When In-Gd co-doped wurtzite AlN with 4.17% In and 4.17% Gd on the cation sites (0 GPa, Al44In2Gd2N48 quasirandom supercell, single configuration) is calculated with DFT (LDA), the static k value perpendicular to the c-axis at fixed strain is 8.64 and the static relative permittivity εr along c at constant strain is 10.22. When B-La co-doped wurtzite AlN with 8.33% B and 8.33% La on the cation sites (0 GPa, Al40B4La4N48 quasirandom supercell, single configuration) is calculated with DFT-r2SCAN, the static k value perpendicular to the c-axis at fixed strain is 10.44 and the static relative permittivity εr along c at constant strain is 11.55. When Zn-Sn co-doped wurtzite AlN with 4.17% Zn and 4.17% Sn on the cation sites (0 GPa, Al44Zn2Sn2N48 quasirandom supercell, single configuration) is calculated with DFT (LDA), the static k value perpendicular to the c-axis at fixed strain is 8.37 and the static relative permittivity εr along c at constant strain is 9.90. When Ca-Zr co-doped wurtzite GaN with 8.33% Ca and 8.33% Zr on the cation sites (film orientation (0001), -2% biaxial strain, Ga40Ca4Zr4N48 simulation cell, one quasi-random structure) is calculated with DFT (LDA) (remark: not checked against measurements), the static k value perpendicular to the c-axis at fixed strain is 10.46 and the static relative permittivity εr along c at constant strain is 12.46. When wurtzite AlN with Mg on 12.5% of the cation sites and W on 4.17% of the cation sites (stress-free, one quasi-random Al40Mg6W2N48 cell) is calculated with DFT (LDA), the static k value perpendicular to the c-axis at fixed strain is 8.91 and the static relative permittivity εr along c at constant strain is 11.42. We ran r²SCAN+rVV10 on Mg-Hf co-doped wurtzite GaN with 16.7% Mg and 16.7% Hf on the cation sites (film orientation (0001), +2% biaxial strain, Ga32Mg8Hf8N48 simulation cell, one quasi-random structure) (remark: not checked against measurements) and found that its static k value perpendicular to the c-axis at fixed strain is 10.67 and its static relative permittivity εr along c at constant strain is 13.69. We ran r²SCAN+rVV10 on wurtzite Al0.75Sc0.25N alloyed with La at 8.33% of the cation sites (film orientation (0001), -1% biaxial strain, Al32Sc12La4N48 simulation cell, one quasi-random structure) (remark: not checked against measurements) and found that its static k value perpendicular to the c-axis at fixed strain is 10.75 and its static relative permittivity εr along c at constant strain is 14.28. We ran r²SCAN+rVV10 on Zn-Zr co-doped wurtzite Al0.75Sc0.25N with 4.17% Zn and 4.17% Zr on the cation sites (0 GPa, Al32Sc12Zr2Zn2N48 quasirandom supercell, single configuration) and found that its static k value perpendicular to the c-axis at fixed strain is 9.57 and its static relative permittivity εr along c at constant strain is 12.95.